formula  symmetry  theory  result
C7H3Cl2N  C2/m  r²SCAN+rVV10  electron mass (along c) 2.5 m_e; electron mass (along b) 12 m_e; electron mass (normal to the bc plane) 12 m_e
C16H16N2O3S  P-1  r²SCAN+rVV10  electron mass (at 8° from the normal to the bc plane) 14 m_e; electron mass (at 12° from [01−1]) 16 m_e
CsO8P2Ru  P-3  r2SCAN  electron mass (in the ab plane) 1.7 m_e
neodymium borate  P-1  r2SCAN  electron mass (at 17° from [10−1]) 2.1 m_e; electron mass (at 16° from [101]) 2.8 m_e; electron mass (at 15° from the normal to the ac plane) 3.8 m_e
Cs2I3K  P-3m1  r²SCAN+rVV10  electron mass (in the ab plane) 0.36 m_e; electron mass (along c) 0.35 m_e
BaCuO5Pr2  P4/mbm  r2SCAN  electron mass (in the ab plane) 10 m_e; electron mass (along c) 7.3 m_e
Cs2Pb(CO3)2  R-3m  r2SCAN  electron mass (in the ab plane) 0.61 m_e; electron mass (along c) 1.4 m_e
CaF6FeRb2  I4/mmm  r²SCAN+U  electron mass (in the ab plane) 2.2 m_e; electron mass (along c) 2.0 m_e
xenon(II) fluoride  I4/mmm  r²SCAN+rVV10  electron mass (in the ab plane) 1.5 m_e; electron mass (along c) 2.0 m_e
HgRbTe3Y  Cmcm  r²SCAN+rVV10  electron mass (along a) 0.20 m_e; electron mass (along c) 0.36 m_e; electron mass (along b) 0.51 m_e
BaK2S4Zn2  C2/m  r²SCAN+rVV10  electron mass (along b) 0.31 m_e; electron mass (at 16° from a) 0.32 m_e; electron mass (at 16° from the normal to the ab plane) 0.43 m_e
CuLi2S4Ta  Pmn21  r2SCAN  electron mass (along a) 1.1 m_e; electron mass (along c) 2.4 m_e; electron mass (along b) 3.1 m_e
Br8Cd3Cs2  C2/m  r²SCAN+rVV10  electron mass (along b) 0.36 m_e; electron mass (at 5° from c) 0.42 m_e; electron mass (at 5° from the normal to the bc plane) 0.47 m_e
As3Cd4Cs  P4/mmm  r²SCAN+rVV10  electron mass (in the ab plane) 0.15 m_e; electron mass (along c) 0.21 m_e
KAsO3  P-1  r2SCAN  electron mass (at 26° from [1−10]) 0.60 m_e; electron mass (at 12° from c) 0.61 m_e; electron mass (at 18° from [110]) 0.73 m_e
C2H2BrN3  Pbca  r²SCAN+rVV10  electron mass (along c) 1.9 m_e; electron mass (along a) 8.4 m_e; electron mass (along b) 32 m_e